DFT results

When zinc-blende BeS is calculated with r2SCAN+rVV10, the mass density is 2.37 g/cc, the ΔE vs. competing phases is -1241 meV per atom and the cohesive energy of the solid is 4.71 eV per atom. Experiment gives it a density of 2.36 g/cm³ (cubic, 298 K) and a cohesive energy of 200.8 kcal/mol, or 4.354 eV per atom (zincblende).

When TlCuO (#63) is calculated with r2SCAN+U, the mass density is 8.26 g/cc and the ΔE vs. competing phases is 64 meV per atom.

We ran DFT (PBEsol) on Zr3NbN2 (#38) and found that its mass density is 7.25 g/cc, its ΔE vs. competing phases is 67 meV per atom and its DOS at the Fermi level is 0.40 per eV per atom.

We ran r2SCAN meta-GGA on NaPb2IO6 (#205) and found that its mass density is 7.58 g/cc, its ΔE vs. competing phases is -39 meV per atom and its cohesive energy of the solid is 3.57 eV per atom.

When Cs2CuVO4 (#12) is calculated with r2SCAN+U, the mass density is 4.10 g/cc and the ΔE vs. competing phases is 22 meV per atom.

We ran r2SCAN meta-GGA on Zr3TaN4 (#221) and found that its mass density is 9.09 g/cc, its cohesive energy of the solid is 7.21 eV per atom and its DOS at the Fermi level is 0.358 per eV per atom.

When Cu2TiO4 (#12) is calculated with r2SCAN meta-GGA, the mass density is 5.23 g/cc, the ΔE vs. competing phases is 193 meV per atom and the cohesive energy of the solid is 5.08 eV per atom.

We ran r2SCAN+rVV10 on AgTe (#164) and found that its mass density is 7.15 g/cc, its ΔE vs. competing phases is 154 meV per atom, its cohesive energy of the solid is 2.74 eV per atom and its DOS at the Fermi level is 0.70 per eV per atom. In the lab, AgTe (empressite, Pnma) shows a density of 7.51 g/cm³ (natural massive mineral).